* Re(0001) with a single Re adatom: transition-state theory on PBEsol with r²SCAN+rVV10's prefactor (remark: the same calculation in r2SCAN+rVV10 missed its lab check on barriers) rate per path of hopping in the easiest direction (25 °C) 7700 s⁻¹, rate per path of hopping in the easiest direction (100 °C) 400000 s⁻¹, rate per path of hopping in the easiest direction (250 °C) 3.5e+07 s⁻¹, rate per path of hopping in the easiest direction (400 °C) 4.2e+08 s⁻¹
* isolated neutral Ba–Ta atom pair, lowest electronic state found, relative to the separate atoms: scalar-relativistic PBE0 (remark: not checked against measurements; lacks spin-orbit coupling, which matters here) interaction energy (1.2 Å apart) 133.8 eV, interaction energy (1.3 Å apart) 89.27 eV, interaction energy (1.4 Å apart) 58.98 eV, interaction energy (1.5 Å apart) 39.00 eV, interaction energy (1.6 Å apart) 25.38 eV, interaction energy (1.8 Å apart) 10.17 eV
* gaseous HfCl3(NEtMe), name: trichloro(ethylmethylamido)hafnium: r²SCAN-D4//ωB97X-D3(BJ) (remark: not checked against measurements) vertical ionization energy 8.74 eV, adiabatic ionization energy 8.24 eV, adiabatic electron affinity 0.61 eV, anion vertical detachment energy 1.65 eV
* gas-phase dissociative electron attachment e⁻ + LaCl2(OiPr) → LaCl(OiPr) + Cl⁻: PBE0-D3(BJ)//ωB97X-D3(BJ) (remark: not checked against measurements) thermochemical threshold energy at 0 K 1.68 eV
* the reaction CH4* → CH3* + H* on Al/Ni-terminated NiAl(110) precovered with 12.8 Al per nm², 0.94 nm² cell: rev-vdW-DF2 (remark: not checked against measurements; the surface itself rearranges) reaction energy (each species adsorbed separately) 0.16 eV
* GeH4/a-InGaZnO4, clean amorphous surface, coverage 0.86 per nm², intact: HSE06-D3//r²SCAN+rVV10 (remark: not checked against measurements; one small patch, and a learned potential made the glass) adsorption energy (negative if bound) -0.66 eV
* the gas-phase dissociative electron attachment e⁻ + CH2FCN → CHFCN + H⁻, parent molecule: fluoroacetonitrile: r²SCAN-D4//ωB97X-D3(BJ) (remark: not checked against measurements) thermochemical threshold energy at 0 K 2.91 eV
* otherwise H-covered Si(001)-2×1, with its top three layers of Ge, reaction Cl* + H* → HCl(g) (recombinative desorption) at neighbouring atoms of two dimers in one row (Ge-Cl and Ge-H), 2.36 nm² cell: rev-vdW-DF2//r²SCAN+rVV10 (remark: not checked against measurements) reaction energy (to the separated products) 1.93 eV, reaction energy (to the adsorbed products, before desorption) 1.60 eV, desorption energy of the gaseous product 0.33 eV
* N2H4* → NH2NH* + H* on Rh(111) precovered with 2.0 CH2CHCH2/nm², 1.01 nm² cell: rev-vdW-DF2 (remark: this method missed its lab check on clean surfaces' barriers) activation barrier from the adsorbed reactant 0.70 eV, reverse activation barrier from the separately adsorbed products 1.17 eV, energy of the transition state less that on the clean surface, both relative to the gas 0.24 eV
* Si2Cl6 on clean Mo(110), coverage 0.89 per nm², intact: r²SCAN+rVV10 (remark: at best metastable, as a reacted form is lower in r2SCAN+rVV10) shortest bond from adsorbate Cl to surface Mo 2.71 Å, largest change in Si-Cl bond length on adsorption 0.043 Å, largest change in Si-Si bond length on adsorption 0.005 Å
* monoclinic hafnium oxide, Rh dopant on a Hf site (RhHf), net spin 3 μB at charge +2 and 2 μB at charge +1: HISS (remark: the same atoms are lower as another defect; the spin is unsure; a lower electronic state was found; such values missed their lab check) emission width at 0 K (electron capture at charge +2) 0.54 eV
* silicon on the hafnium site near the interface of a-HfO2 on a-InGaZnO4, 2.5 Å into the amorphous HfO2 from interface 2, at a site bonded to 6 O, Fermi level at the VBM of amorphous InGaZnO4, against Si and hcp Hf: HISS (remark: one site in one model; includes a wider rearrangement of the stack; a hybrid's energy for a metal is a doubtful reference; not checked against measurements) formation energy (charge +2) -1.59 eV, formation energy (charge +1) 0.99 eV, formation energy (charge 0) 2.26 eV